| Formula | Symmetry | System | Theory | Remark | Result |
|---|---|---|---|---|---|
| ZnPd₂Ta₃ | P4mm, no. 99 | - | r²SCAN | - | density 14.17 g/cm^3; average nearest-neighbor distance 2.766 angstrom; lattice parameter along the a axis 2.833 angstrom; c 11.99 angstrom; mean distance between the Ta site and its first-shell neighbors 2.994 angstrom |
| Bi₂S₂Te | I4/mmm, no. 139 | - | HISS | without LO-TO splitting | highest-frequency Γ mode without LO–TO splitting 306 cm⁻¹ |
| AlHf₂N | C2/m, no. 12 | - | rev-vdW-DF2 | - | electronic DOS in a window of about ±0.4 eV centered on the Fermi energy 0.357 states/eV per atom |
| InLiKCsCl₆ | P3m1, no. 156 | - | r2SCAN+D3(BJ)-ATM | - | heat of formation -1.98 eV per atom |
| La2W4SiGe3C2 | I4mm | - | GGA-PBEsol | - | electronic DOS in a window of about ±0.4 eV centered on the Fermi energy 0.456 states/eV per atom |
| TlKTeSe₄ | Cm, no. 8 | - | optB88-vdW | doubtful: it includes the strain energy of another functional's geometry | heat of formation -0.44 eV per atom |
| Mo₈Si₃Ge | P422, no. 89 | - | PET-MAD-S 1.6 (machine-learned potential) | - | aggregate shear-wave velocity VS 3.640 km/s; Debye temperature (elastic) 493.7 K |
| TaCsOBrCl₃ | P1, no. 1 | - | GGA-PBEsol | - | heat of formation -1.88 eV per atom |
| Zn₂PdY₃ | P3̄m1, no. 164 | - | PET-OMAD-S (machine-learned potential) | - | B0 73 GPa |
| Sn₆AuNi₅ | R3̄, no. 148 | -0.75% biaxial strain in the (0001) plane | OFR2 | - | theoretical electronic band gap 0.00 eV |
| GaCd₂AgSe₄ | I4̄2m, no. 121 | - | GGA-PBEsol | - | electron band mass 0.04 m_e |
| 2H-Ag | - | - | SCAN | - | electronic DOS in a window of about ±0.4 eV centered on the Fermi energy 0.266 states/eV per atom |
| Ba₄Te₃O | Pm3̄m, no. 221 | - | SCAN | doubtful: it includes the strain energy of another functional's geometry | E_mix (ref. BaO and BaTe, both Fm3̄m) 340.9 meV atom⁻¹ |
| Cd₃ZnSTe₃ | P3m1, no. 156 | - | LDA | - | C44 13.43 GPa; VRH Poisson's ratio 0.376; longitudinal wave velocity of the polycrystalline aggregate 3.391 km/s; aggregate shear-wave velocity VS 1.513 km/s; Debye temperature (elastic) 164.1 K |
| TiIr2Al | I4/mmm | - | GGA-PBEsol | - | direction-averaged resistivity scaling figure of merit (ρ0λ) 15.75 10⁻¹⁶ Ω m²; ab-plane ρ × λ 202.0 10⁻¹⁶ Ω m²; ρλ product along [001] 5.537 10⁻¹⁶ Ω m²; VRH Poisson's ratio 0.283; longitudinal wave velocity of the polycrystalline aggregate 5.579 km/s; aggregate shear-wave velocity VS 3.068 km/s |
| L12 Ir₃Nb | - | +1.5% biaxial strain in the (001) plane | HSE | - | electronic DOS in a window of about ±0.2 eV centered on the Fermi energy 0.245 states/eV per atom; Fermi-surface average of vF 7.998 10⁵ m/s; ΔE vs. the undeformed cell 13.07 meV atom⁻¹; mean biaxial stress (tension positive) 9.246 GPa |
| YMoN3 | Ama2 | -0.75% biaxial strain in the (010) plane | MN15 | - | theoretical smallest direct gap 4.143 eV |
| BaLi₂Na₂P₂ | R3̄m, no. 166 | - | r²SCAN | - | density 2.748 g/cm^3; average nearest-neighbor distance 2.815 angstrom; lattice parameter along the a axis 4.527 angstrom; c 26.47 angstrom; mean Ba-site bond distance (CN = 14) 3.470 angstrom |
| Sn₃TiC₄ | R3m, no. 160 | - | GGA-PBEsol | - | C13 71.49 GPa; C33 268.5 GPa; C44 52.83 GPa; VRH Poisson's ratio 0.287; longitudinal wave velocity of the polycrystalline aggregate 6.199 km/s; aggregate shear-wave velocity VS 3.385 km/s |
| Rb2In2PbSn | P4mm | +1.8% shear strain between [001] and [110] | MACE-MPA-0 (machine-learned potential) | - | ΔE vs. the undeformed cell 0.227 meV atom⁻¹; shear component of the stress tensor 0.106 GPa |
| Zn₂CdMg | I4̄m2, no. 119 | - | GGA-PBEsol | - | cell volume per atom 17.4 Å³/atom |
| In3Ga3P4As2 | P3m1 | - | PET-MAD-S 1.6+D3(BJ) (machine-learned potential) | - | cell volume per atom 23.4 Å³/atom |
| Sc4GaAs5 | Imm2 | on the lattice of In4GaAs5 | GGA-PBEsol | without LO-TO splitting | highest-frequency Γ mode without LO–TO splitting 276 cm⁻¹ |
| Sn₂MgBeP₄ | I4̄2m, no. 121 | - | PET-OMat-S+D3(BJ) (machine-learned potential) | - | C44 51.20 GPa; VRH Poisson's ratio 0.270; longitudinal wave velocity of the polycrystalline aggregate 5.618 km/s; aggregate shear-wave velocity VS 3.154 km/s; Debye temperature (elastic) 374.2 K |
| MnFeB2 | Amm2 | +4.5% biaxial strain in the (001) plane, other dimensions held | LDA | - | electronic DOS in a window of about ±0.2 eV centered on the Fermi energy 0.677 states/eV per atom; Fermi-surface average of vF 2.678 10⁵ m/s; degree of spin polarisation around EF -26.05 %; largest atomic spin magnetic moment 1.935 Bohr magnetons |
| Ga₂LiNaSe₄ | I4̄, no. 82 | - | r²SCAN | - | hole effective mass (harmonic mean over directions) 0.554 m_e |
| PbCsCO₃F | P6̄m2, no. 187 | +1.5% biaxial strain in the (0001) plane | PET-OMat-S (machine-learned potential) | - | wavenumber of the lowest-lying optical phonon at the Brillouin zone centre (negative if imaginary) -34.29 cm⁻¹ |
| Zr₂HfS₂Se₂Te₂ | Cm, no. 8 | +2.4% biaxial strain in the (001) plane, other dimensions held | LDA | - | electronic DOS in a window of about ±0.2 eV centered on the Fermi energy 0.136 states/eV per atom |
| GaRuSr₂ | R3m, no. 160 | +0.75% biaxial strain in the (0001) plane | r²SCAN | without LO-TO splitting | highest-frequency Γ mode without LO–TO splitting 236 cm⁻¹ |
| Au₅MgAs | P4/mmm, no. 123 | on the lattice of MgPt5As | GGA-PBEsol | - | wavenumber of the lowest-lying optical phonon at the Brillouin zone centre (negative if imaginary) 71.05 cm⁻¹ |
| Ga₂NbHf₃N₂ | P3m1, no. 156 | - | SevenNet-0 (machine-learned potential) | - | modulus of rigidity (Hill average) 48.38 GPa; Young's modulus (Voigt–Reuss–Hill average) 131.6 GPa; C11 224.8 GPa; C12 115.9 GPa; C13 130.9 GPa; C33 202.2 GPa |
| Hg₂PI₂ | P1̄, no. 2 | - | rVV10 | - | cell volume per atom 33.2 Å³/atom |